Calculations on one impact of a neutral 50 eV Kr atom on fluorinated (-111) surface of monoclinic HfO2 with 18.3 fluorine atoms per square nanometer (target at 0 K, bombarded at normal incidence, line of incidence 1.14 Å from F (1.0 Å above the surface) and 1.30 Å from Hf (0.5 Å deep), depth zero at the highest host atom, negative on the vacuum side) with r2SCAN molecular dynamics (remark: one trajectory, not a mean) yield a ΔE_pot at 39.3 fs of 20.73 eV, a ΔE_pot at 44.7 fs of 19.14 eV, a ΔE_pot at 97.2 fs of 29.01 eV, a ΔE_pot at 160.2 fs of 29.83 eV, a ΔE_pot at 232.2 fs of 19.98 eV and a ΔE_pot at 274.2 fs of 20.96 eV. With r2SCAN molecular dynamics, we obtain for the recoil ejection of SiI from the surface of Si(100)-(2×1), with one H on each dimer atom, then modified (H replaced by I: 6.8 per nm²) (kick along the outward normal to the group SiI as a whole, which has 3 Si-Si bonds to the surface and whose Si lies 2.45 Å below the highest atom, 1.18 nm² cell at 0 K, one trajectory after a recoil of 27.43 eV) a ΔE_pot at 9.01 fs of 0.88 eV, a ΔE_pot at 18.32 fs of 2.60 eV, a ΔE_pot at 27.76 fs of 4.09 eV, a ΔE_pot at 37.35 fs of 4.99 eV, a ΔE_pot at 47.11 fs of 5.77 eV and a ΔE_pot at 57.09 fs of 6.53 eV.